First-principles data

clean tungsten (110) surface, reaction Ru(EtCp)2 → Ru(EtCp)* + EtCp* (Ru(EtCp)2 = bis(ethylcyclopentadienyl)ruthenium) at a full inhibitor layer of acetylacetone (enol) (bound by Hacac → C5H7O2* + ½ H2; 2.7 per nm²), 1.48 nm² cell, gas at 10 Pa; transition-state theory on optB88-vdW//r2SCAN+rVV10 (remark: not checked against measurements; a structure isn't fully relaxed; from a constrained structure, not a true saddle; the final products' energy is unknown; the inhibitors move aside, over an unknown barrier; with estimated vibrations); log10(r_net / s⁻¹) per site at 150 °C, competing reactions neglected: -52.9; log10(r_net / s⁻¹) per site at 250 °C, competing reactions neglected: -43.1; log10(r_net / s⁻¹) per site at 350 °C, competing reactions neglected: -36.5
clean ruthenium (0001) surface, reaction Ru(acac)2(CO)2 → C12H13O6Ru* + H* (by C-H scission; Ru(acac)2(CO)2 = bis(acetylacetonato)dicarbonylruthenium), 1.57 nm² cell, gas at 10 Pa; transition-state theory on optB88-vdW//r2SCAN+rVV10 (remark: r2SCAN+rVV10 missed its lab check on sticking probabilities; assumes that the H is carried off; the adsorbed molecule has a nearly broken bond; with estimated vibrations); log10(r_net / s⁻¹) per site at 150 °C, competing reactions neglected: 3.3; log10(r_net / s⁻¹) per site at 250 °C, competing reactions neglected: 4.0; log10(r_net / s⁻¹) per site at 350 °C, competing reactions neglected: 4.0; log10(r_net / s⁻¹) per site at 450 °C, competing reactions neglected: 4.0
amorphous HfO2 with 6.7 OH per nm², reaction O-[C5H13O2Si]* + HfCp2Me2 → O-Hf(C5H5)2Me* + [C5H13O2Si]Me* (HfCp2Me2 = bis(cyclopentadienyl)dimethylhafnium) at a full inhibitor layer of trimethoxy(propyl)silane (bound by Si(nPr)(OMe)3 + H* → SiC5H13O2* + CH4O; 2.5 per nm²), less one molecule per cell,, 1.19 nm² cell, gas at 10 Pa; transition-state theory on optB88-vdW//r2SCAN+rVV10 (remark: not checked against measurements; an unconfirmed saddle; one patch of a glass that a learned potential made; the product can fall back, so it assumes a further step that takes 1 s; with estimated vibrations); log10(r_net / s⁻¹) per site at 150 °C, competing reactions neglected: -16.1; log10(r_net / s⁻¹) per site at 250 °C, competing reactions neglected: -13.2; log10(r_net / s⁻¹) per site at 350 °C, competing reactions neglected: -11.6
a-Al2O3 slab with 7.2 surface OH per nm², reaction O-[C3H9Si]* + MoOF4 → O-MoOF3* + [C3H9Si]F at a full inhibitor layer of (dimethylamino)trimethylsilane (bound by SiMe3(NMe2) + H* → SiC3H9* + C2H7N; 2.7 per nm²), less one molecule per cell,, 1.11 nm² cell, gas at 10 Pa; transition-state theory on rev-vdW-DF2//r2SCAN+rVV10 (remark: not checked against measurements; an unconfirmed saddle; one patch of a glass that a learned potential made; the slab has a lower form; with estimated vibrations); log10(r_net / s⁻¹) per site at 250 °C, competing reactions neglected: 0.6; log10(r_net / s⁻¹) per site at 400 °C, competing reactions neglected: 0.2; log10(r_net / s⁻¹) per site at 550 °C, competing reactions neglected: 0.0
bare TiN(100), reaction BuPO3H2 → O2P(OH)Bu* + H* (by O-H scission, with the H going to the surface's N; BuPO3H2 = butylphosphonic acid), 1.16 nm² cell, gas at 10 Pa; transition-state theory on rev-vdW-DF2//r2SCAN+rVV10 (remark: this method missed its lab check on sticking probabilities; no saddle was found; the adsorbed molecule has all but reacted; the product can fall back, so it assumes a further step that takes 1 s); log10(r_net / s⁻¹) per site at 150 °C, competing reactions neglected: 4.3; log10(r_net / s⁻¹) per site at 250 °C, competing reactions neglected: 4.3; log10(r_net / s⁻¹) per site at 350 °C, competing reactions neglected: 2.3; log10(r_net / s⁻¹) per site at 450 °C, competing reactions neglected: -0.1
a-Ta2O5 slab with 4.7 surface OH per nm², reaction O-H* + HfCl4 → O-HfCl3* + HCl at a full inhibitor layer of (dimethylamino)trimethylsilane (bound by SiMe3(NMe2) + H* → SiC3H9* + C2H7N; 3.9 per nm²), 1.27 nm² cell, gas at 10 Pa; transition-state theory on ωB97M-V//r2SCAN+rVV10 (remark: not checked against measurements; a higher saddle may lie on the way; an unconfirmed saddle; one patch of a glass that a learned potential made; the slab has a lower form; with estimated vibrations); log10(r_net / s⁻¹) per site at 150 °C, competing reactions neglected: -25.7; log10(r_net / s⁻¹) per site at 250 °C, competing reactions neglected: -20.9; log10(r_net / s⁻¹) per site at 350 °C, competing reactions neglected: -17.6
(3 NH2 + 1 NH3) per 4 top Al atoms on AlN(0001), reaction N-H* + RuO4 → N-RuO3(OH)*, 1.00 nm² cell, gas at 10 Pa; transition-state theory on optB88-vdW//r2SCAN+rVV10 (remark: r2SCAN+rVV10 missed its lab check on sticking probabilities; the polar slab has an unscreened field; the product can fall back, so it assumes a further step that takes 1 s); log10(r_net / s⁻¹) per site at 150 °C, competing reactions neglected: -24.6; log10(r_net / s⁻¹) per site at 250 °C, competing reactions neglected: -22.4; log10(r_net / s⁻¹) per site at 350 °C, competing reactions neglected: -20.9; log10(r_net / s⁻¹) per site at 450 °C, competing reactions neglected: -19.8
methylated amorphous SiO2 with 2.8 Si-CH3/nm² and 1.4 OH/nm² (model of SiOCH), reaction O-H* + RuCp2 → O-Ru(C5H5)* + CpH (RuCp2 = bis(cyclopentadienyl)ruthenium) at a full inhibitor layer of butylphosphonic acid (bound by BuPO3H2 + OH* → PC4H10O3* + H2O; 0.7 per nm²), 1.45 nm² cell, gas at 10 Pa; transition-state theory on optB88-vdW//r2SCAN+rVV10 (remark: not checked against measurements; one patch of a glass that a learned potential made; the slab may have a lower form; with estimated vibrations); log10(r_net / s⁻¹) per site at 150 °C, competing reactions neglected: -21.9; log10(r_net / s⁻¹) per site at 250 °C, competing reactions neglected: -16.8; log10(r_net / s⁻¹) per site at 350 °C, competing reactions neglected: -13.4
a-Si3N4 with an areal density of 4.3 per nm² for NH2 and 4.3 per nm² for NH, reaction N-H* + Mo(NMe2)4 → N-Mo(NMe2)3* + HNMe2 (Mo(NMe2)4 = tetrakis(dimethylamido)molybdenum), 1.16 nm² cell, gas at 10 Pa; transition-state theory on optB88-vdW//r2SCAN+rVV10 (remark: r2SCAN+rVV10 missed its lab check on sticking probabilities; a structure isn't fully relaxed; its edge-sharing tetrahedra may be unusually reactive; one patch of a glass that a learned potential made; the adsorbed and transition states count from slightly different forms of the surface; the slab has a lower form); log10(r_net / s⁻¹) per site at 150 °C, competing reactions neglected: 0.6; log10(r_net / s⁻¹) per site at 250 °C, competing reactions neglected: -0.1; log10(r_net / s⁻¹) per site at 350 °C, competing reactions neglected: -0.5; log10(r_net / s⁻¹) per site at 450 °C, competing reactions neglected: -0.8
clean molybdenum (110) surface, reaction Mo(MeCp)(CO)2(NO) → O* + C8H7MoNO2* (Mo(MeCp)(CO)2(NO) = dicarbonyl(methylcyclopentadienyl)(nitrosyl)molybdenum) at a full inhibitor layer of acetic acid (bound by AcOH → C2H3O* + O* + ½ H2; 3.9 per nm²), less one molecule per cell,, 1.54 nm² cell, gas at 10 Pa; transition-state theory on r2SCAN+rVV10 (remark: not checked against measurements; an unconfirmed saddle; with estimated vibrations); log10(r_net / s⁻¹) per site at 150 °C, competing reactions neglected: 4.2; log10(r_net / s⁻¹) per site at 250 °C, competing reactions neglected: 4.2; log10(r_net / s⁻¹) per site at 350 °C, competing reactions neglected: 4.1
a-TiO2 slab with 4.1 surface OH per nm², reaction [C2H5O]* + Hf(NMe2)4 → NMe2* + [C2H5O]Hf(NMe2)3 (Hf(NMe2)4 = tetrakis(dimethylamido)hafnium) at a full inhibitor layer of ethanol (bound by EtOH + OH* → C2H5O* + H2O; 4.1 per nm²), 1.46 nm² cell, gas at 10 Pa; transition-state theory on r2SCAN+rVV10 (remark: not checked against measurements; no saddle was found; one patch of a glass that a learned potential made; the adsorbed product is only the whole precursor, with a bridging ligand; the products lie above the transition state; with estimated vibrations); log10(r_net / s⁻¹) per site at 150 °C, competing reactions neglected: 3.6; log10(r_net / s⁻¹) per site at 250 °C, competing reactions neglected: 3.8; log10(r_net / s⁻¹) per site at 350 °C, competing reactions neglected: 3.7
hydroxylated monoclinic ZrO2(-111), with 4.5 bridging OH per nm², reaction Zr(NMe2)4 → Zr(NMe2)3* + NMe2* (with further changes of bonds; Zr(NMe2)4 = tetrakis(dimethylamido)zirconium), 1.33 nm² cell, gas at 10 Pa; transition-state theory on r2SCAN+rVV10 (remark: this method missed its lab check on sticking probabilities; a lower path may exist; includes a rearrangement of the surface; other bonds change too; with estimated vibrations); log10(r_net / s⁻¹) per site at 150 °C, competing reactions neglected: -3.5; log10(r_net / s⁻¹) per site at 250 °C, competing reactions neglected: -0.2; log10(r_net / s⁻¹) per site at 350 °C, competing reactions neglected: 1.9; log10(r_net / s⁻¹) per site at 450 °C, competing reactions neglected: 2.4
clean copper (111) surface, reaction [C8H17S]* + Hf(NMe2)4 → NMe2* + [C8H17S]Hf(NMe2)3 (Hf(NMe2)4 = tetrakis(dimethylamido)hafnium) at a full inhibitor layer of 1-octanethiol (bound by OctSH → C8H17S* + ½ H2; 6.1 per nm²), 1.48 nm² cell, gas at 10 Pa; transition-state theory on r2SCAN+rVV10 (remark: not checked against measurements; a surface atom is drawn up, over an unknown barrier; an inhibitor lifts off the surface, over an unknown barrier; from a constrained structure, not a true saddle; the final products' energy is unknown; with estimated vibrations); log10(r_net / s⁻¹) per site at 150 °C, competing reactions neglected: -51.8; log10(r_net / s⁻¹) per site at 250 °C, competing reactions neglected: -43.0; log10(r_net / s⁻¹) per site at 350 °C, competing reactions neglected: -36.9
amorphous MoO3 with 4.1 × 10¹⁴ OH/cm² (model of Mo native oxide), reaction O-H* + Ru(C6H6)(chd) → O-Ru(C6H6)(chd·H)* (Ru(C6H6)(chd) = (benzene)(1,3-cyclohexadiene)ruthenium), 1.46 nm² cell, gas at 10 Pa; transition-state theory on r2SCAN+rVV10 (remark: this method missed its lab check on sticking probabilities; a lower path may exist; from a constrained structure, not a true saddle; its electronic state is in doubt; one patch of a glass that a learned potential made; the product can fall back, so it assumes a further step that takes 1 s; with estimated vibrations); log10(r_net / s⁻¹) per site at 150 °C, competing reactions neglected: -6.5; log10(r_net / s⁻¹) per site at 250 °C, competing reactions neglected: -2.9; log10(r_net / s⁻¹) per site at 350 °C, competing reactions neglected: -2.0; log10(r_net / s⁻¹) per site at 450 °C, competing reactions neglected: -3.7